DFT results

Sr-In compound SrIn3 [R-3m, No. 166] by BEEF-vdW (remark: doubtful: it relaxed to a cell whose proportions differ from the given one's by over 8%) → DOS within ~0.2 eV of E_F 0.408 states/eV per atom, ⟨v_F⟩ 6.726 10⁵ m/s